Calculated properties

| formula | space group | system | theory | remark | result | expt. |
|---|---|---|---|---|---|---|
| amorphous InGaZnO4 (cooled at 270 K/ps) | - | Zn atom (bonded to 4 O; 3.20 Å from the defect) at an O vacancy (charge 0; the missing O was bonded to 2 Ga and 1 Zn; nearest metals Zn at 1.6 Å, Ga at 1.8 Å, Ga at 1.8 Å, Zn at 3.2 Å and In at 3.4 Å) | HSE06 on r²SCAN geometries | such values missed their lab check; a learned potential made the glass | quadrupole coupling C_Q of ⁶⁷Zn 21.3 MHz | - |
| β-Si₃N₄(0001) bearing 6.0 NH₂ groups and 6.0 NH groups per nm² | - | reaction N-MoF5* + N2H4 → N-MoF4(NHNH2)* + HF (co-reactant's ligand exchange; following N-H* + MoF6 → N-MoF5* + HF; the grafted Mo is bonded to one N of the surface; one surface proton has also moved), 1.50 nm² cell | r²SCAN+rVV10 | - | zero-point correction to the adsorption energy before reaction 0.14 eV; zero-point correction to the reaction energy (from the separated reactants to the separated products) -0.05 eV | - |
| hexagonal Ti (011̄9) surface | P6₃/mmc | unreconstructed, vicinal to (0001) | r²SCAN+rVV10 on rescaled PBEsol geometries | not checked against measurements; run without spin, though a magnetic state lies lower | surface energy 2.46 J/m2 | Ti (Im-3m): mean surface energy = 1.7 J/m² (high temperature, near melting point) |
| adsorbed SiI on the Si-terminated (111) surface of C54-phase TiSi₂ at a preadsorbed Si coverage of 17.6 atoms nm⁻² | - | 1.36 nm² cell | r²SCAN+rVV10//rev-vdW-DF2 | the same calculation in rev-vdW-DF2 missed its lab check on clean surfaces; the surface itself rearranges; the layer rearranges into a lower form than its reference; the layer has a lower arrangement that the search missed; the search may have missed a lower arrangement of the layer | formation energy (against SiH4(g), HI(g) and H2(g)) -1.76 eV; change in adsorption energy from the clean surface (positive if weaker) -0.74 eV | - |
| hydroxyl-covered monoclinic HfO₂(1̄11) with OH densities of 2.3 nm⁻² (terminal) and 2.3 nm⁻² (bridging) | - | N atom (bonded to 3 C; one of 2 alike) of intact adsorbed 1,3-dimethylimidazol-2-ylidene, coverage 0.76 per nm² | r²SCAN+rVV10 | - | shortest bond length N-C 1.37 Å; longest bond length N-C 1.46 Å; height above the adsorbate-free surface's top heavy atom 1.6 Å | - |
| initially bare Pt(111), after adsorbing 3.7 Br per nm² | - | 0.80 nm² cell | r²SCAN+rVV10 | r2SCAN+rVV10's magnetism here may be an artefact | number of broken back bonds in the cell 0.0 | - |
| gaseous GaMe2Et | - | name: ethyldimethylgallium | ωB97M-V//ωB97X-D3(BJ) | the ion is at best metastable | Ga 4p share of the extra electron's orbital in the relaxed anion 59 %; Ga 4s share of the extra electron's orbital in the relaxed anion 13 %; C 2p share of the extra electron's orbital in the relaxed anion 7 %; H 1s share of the extra electron's orbital in the relaxed anion 7 %; share of the extra electron's orbital in the relaxed anion that lies outside the free atoms' occupied shells 10 %; root-mean-square radius of the extra electron's orbital in the relaxed anion 2.4 Å | - |
| hexagonal BN | P6₃mc | cubic stacking inclusion, four layers thick, on (0001), both faces together, repeated every 55 Å | r²SCAN | not checked against measurements | calculated band gap narrowing 0.429 eV; valence band edge relative to the perfect crystal's 0.013 eV; conduction band edge relative to the perfect crystal's -0.416 eV | - |
| gas-phase dissociative ionization e⁻ + Ru(allyl)2(cod) → Ru(allyl)(cod) + allyl⁺ + 2 e⁻ | - | cod: 1,5-cyclooctadiene | ωB97M-V//ωB97X-D3(BJ) | not checked against measurements | thermochemical threshold energy at 0 K 10.47 eV | - |
| am-SiO₂ with a surface OH concentration of 4.1 per nm² | - | O atom (in C4H11O3Si; bonded to C and Si) of the adsorbed product of the step O-Si(OEt)3* + H2O → O-Si(OH)(OEt)2* + EtOH (earlier: Si(OEt)4 binds at O-H and loses OEt as EtOH), coverage 0.69 per nm² | r²SCAN ΔSCF on r²SCAN+rVV10 geometries | not checked against measurements; one small patch, and a learned potential made the glass; the surface is metastable, as it has a lower form; the product may have lower forms | core-level O 1s binding-energy shift (relative to O bonded to C and Si in gaseous Si(OEt)4) 0.24 eV; initial-state part of the O 1s shift (relative to O bonded to C and Si in gaseous Si(OEt)4) 0.65 eV; final-state (screening) part of the O 1s shift (relative to O bonded to C and Si in gaseous Si(OEt)4) -0.41 eV | - |
| Ni3Sn | Pmmn | with the a axis shorter than b | RPBE + Boltzmann transport | the same calculation in r2SCAN missed its lab check | phonon-limited resistivity at 373 K (along a) 10.1 μΩ cm; phonon-limited resistivity at 373 K (along b) 14.0 μΩ cm; phonon-limited resistivity at 373 K (along c) 11.1 μΩ cm; phonon-limited resistivity at 373 K (averaged over directions) 11.5 μΩ cm | - |
| SiGe (space group F-43m) doped with Sn to 1.5×10²¹ cm⁻³ (6.25% substitution of Si) | - | ordered alloy, periodic array of neutral dopants, at the undoped r2SCAN lattice, no spin-orbit coupling | r²SCAN | the same calculation in HSE06 missed its lab check | calculated change in the band gap on doping (between the host-like band edges) -0.054 eV | - |
| bare Cu(111) | - | RuO4 adsorbed on a full inhibitor layer of hexafluoroacetylacetone (enol) (bound by Hhfac → C5HO2F6* + ½ H2; 2.7 per nm²), 1.48 nm² cell, gas at 10 Pa | transition-state theory on rev-vdW-DF2//r²SCAN+rVV10 | not checked against measurements; the inhibitors move aside, over an unknown barrier; with estimated vibrations | log10 of the equilibrium fractional coverage by the intact molecule, ignoring reactions (250 °C) 0.0 | - |
| gas-phase dissociative electron attachment e⁻ + AlH(OtBu) → AlH⁻ + OtBu | - | - | B2GP-PLYP-D3(BJ)//ωB97X-D3(BJ) | not checked against measurements | thermochemical threshold energy at 0 K 3.49 eV | - |
| OH adsorbed on bare α-MoO3(010) | - | coverage 0.77 per nm², intact | r²SCAN+rVV10 | - | deformation energy of the surface 0.02 eV; deformation energy of the adsorbate 0.00 eV; interaction energy of the deformed adsorbate and surface -0.32 eV; nonlocal dispersion term of the adsorption energy -0.11 eV; zero-point energy change on adsorption 0.04 eV; highest harmonic wavenumber of the adsorbate 3695 cm-1 | - |
| (110)-oriented silicon terminated with one hydrogen per topmost surface atom | - | reaction Si-H* + SiCl4 → Si-Cl* + SiHCl3, 1.25 nm² cell | rev-vdW-DF2//r²SCAN+rVV10 | r2SCAN+rVV10 missed its lab check on barriers | activation barrier (from the adsorbed state) 1.82 eV; transition-state energy (relative to the separated reactants) 1.52 eV | - |
| Si–Si oxidation by HO₂⁻(aq) in silicon modeled as the SiH₂F-SiH₃ cluster | - | 3 further explicit waters, etchant at 1 mol/L, multistep oxidation | B3LYP-D4/C-PCM | this method missed its lab check | Gibbs energy rise at 25 °C (between the two points that set ωB97M-V's barrier) 23.0 kJ/mol | - |
| bilayer model 2 of a-SiO₂ on top of a-InGaZnO₄ | - | model's 9 O atoms bonded to two Zn, one Ga and one In in the amorphous InGaZnO4 in a stack | PBEsol on HSE06 geometries | atoms' shifts narrowly missed their lab check; one small model of the interface | mean initial-state O 1s binding-energy shift (relative to the mean line inside the amorphous InGaZnO4) -0.10 eV; lowest initial-state O 1s binding-energy shift (relative to the mean line inside the amorphous InGaZnO4) -0.41 eV; highest initial-state O 1s binding-energy shift (relative to the mean line inside the amorphous InGaZnO4) 0.41 eV | - |
| amorphous Ga-Zn oxide (Ga:Zn = 5:1) | - | Ga atom (neighbours O at 1.89, 1.89, 1.91 and 1.93 Å; nearest metal Ga at 3.03 Å; 4.75 Å from the defect) at an O vacancy (charge +1; the missing O was bonded to 2 Ga and 1 Zn; nearest metals Ga at 1.7 Å, Ga at 2.5 Å, Zn at 2.8 Å, Ga at 3.4 Å and Ga at 3.6 Å) | LAK on r²SCAN geometries | a learned potential made the glass; it may ionize in a larger cell; this form is never the stable one in HSE06 | net s spin on the atom (in its PAW sphere) 0.035 electrons; net p spin on the atom (in its PAW sphere) 0.028 electrons; net d spin on the atom (in its PAW sphere) 0.012 electrons | - |
| the reaction SiBr3I* → SiBr3* + I* on Si-terminated tetragonal WSi2(112) | - | - | rev-vdW-DF2 | not checked against measurements; an adsorbate has partly split | reaction energy (each species adsorbed separately) -1.22 eV | - |
| orthorhombic IrSi (201) surface | Pnma | outer planes as cut: Ir/Si/Si/Ir at depths of 0.0/0.4/0.7/1.1 Å, axes: 5.6 × 3.3 × 6.3 Å | rev-vdW-DF2 | not checked against measurements | surface energy 2.54 J/m2 | - |
| gaseous BCl2(OiPr) | - | name: dichloro(isopropoxy)borane | B2GP-PLYP-D3(BJ)//ωB97X-D3(BJ) | not checked against measurements; the ion is at best metastable; a dipole-bound anion wouldn't show in this basis | adiabatic electron affinity -0.35 eV | - |
| amorphous multicomponent oxide with In, Ga and Zn cations in a mole ratio of 1:4:1 | - | Zn atom (bonded to 5 O at 1.90 to 2.43 Å), defect-free, quenched sample 2 | r²SCAN with semicore states | such values missed their lab check; a learned potential made the glass | quadrupole coupling C_Q of ⁶⁷Zn -7.9 MHz | - |
| W (110), bare | - | reaction MoF6 → MoF5* + F* at a full inhibitor layer of bis(dimethylamino)dimethylsilane (bound by SiMe2(NMe2)2 → SiC4H12N* + C2H6N*; 1.3 per nm²), 1.48 nm² cell | r²SCAN+rVV10 | not checked against measurements; an unconfirmed saddle; other bonds change too; the inhibitors move aside, over an unknown barrier | transition-state energy (relative to the separated reactants) -3.05 eV; activation barrier (from the adsorbed state) 0.16 eV; shift of the transition-state energy by the inhibitor (inhibited less uninhibited surface, each at its best site) 0.20 eV | - |
| isolated neutral La–Hf atom pair | - | lowest electronic state found, spin-unrestricted | scalar-relativistic PBE0 | unlike r2SCAN's | net number of unpaired spins (0.7 Å apart) 3 | - |
| bixbyite In₂O₃ | - | F–N defect pair (Fᵢ–N_O), charge -1, spin 1/2, about C1 symmetry, nucleus: In with 5 O at 2.11 to 2.24 Å and 1 N at 2.19 Å, 2.19 Å from the atom with the most spin | DD-PBE0 on HSE06 geometries | a lower, rearranged state exists; the isotropic part lacks core polarization | isotropic ¹¹⁵In hyperfine coupling a -152 MHz; axial ¹¹⁵In hyperfine coupling b (A∥ = a + 2b) -2.38 MHz | - |
| bare, unpassivated (110) RuAl | - | surface Ru atom (bonded to 6 Al and 4 Ru, and to Cl and W of the adsorbate; 0.2 Å above the adsorbate-free surface's top heavy atom; one of 2 alike) beside intact adsorbed WOCl4, coverage 1.00 per nm² | r²SCAN on r²SCAN+rVV10 geometries | at best metastable, as a reacted form is lower | Bader charge of Ru (ground state) -1.36 e; Bader charge of Ru (with the core hole, counting its charge) -1.28 e; range of the initial-state Ru 3d5/2 shifts over the like atoms (highest less lowest) 0.20 eV | - |
| bare (0001)-oriented ruthenium surface | - | ordered monolayer of the alkyne C14H26 (R-C≡CH → RCC* + ½ H2, R = dodecyl), 4.54 molecules per nm², 2 per cell | rev-vdW-DF2 | this kind of calculation missed its lab check; such changes were mostly too negative | change in work function on coating -1.42 eV | - |
| bilayer of H-WSTe (Te-W-S from the bottom) on WSe2 with its upper layer shifted 5/12 of the cell's long diagonal from AbA AcA stacking | - | sites lettered from the bottom, anions in capitals, strained to a common lattice, AbA BaB is at 1/3 | r²SCAN+rVV10 | not checked against measurements | energy relative to AbA BaB stacking 12.69 meV per unit cell; interlayer spacing between the facing atomic planes 3.511 Å; electrostatic potential step (vacuum above minus below) -1382.8 mV | - |
| Mo | - | diffusion of the Ni_Mo-Va_Mo complex, path: the lowest for long-range travel | RPBE | the same calculation in PBEsol missed its lab check | lowest principal value of the saddle's elastic dipole less the ground state's orientation average (positive if it expands the crystal) -3.8 eV; middle principal value of the saddle's elastic dipole less the ground state's orientation average (positive if it expands the crystal) 0.5 eV; highest principal value of the saddle's elastic dipole less the ground state's orientation average (positive if it expands the crystal) 1.7 eV | - |
| isolated neutral F–Ne atom pair | - | lowest electronic state found, relative to the separate atoms | scalar-relativistic ωB97M-V | not checked against measurements | interaction energy (2.2 Å apart) 0.052 eV; interaction energy (2.4 Å apart) 0.010 eV | - |
| Al₂O₃ (amorphous, bare surface) | - | surface O atom (bonded to 3 Al; 1.3 Å below the surface's top heavy atom; one of 8 alike) | r²SCAN on r²SCAN+rVV10 geometries | one small patch, and a learned potential made the glass | Bader charge of O (ground state) -1.67 e; Bader charge of O (with the core hole, counting its charge) -0.94 e; range of the initial-state O 1s shifts over the like atoms (highest less lowest) 0.83 eV | - |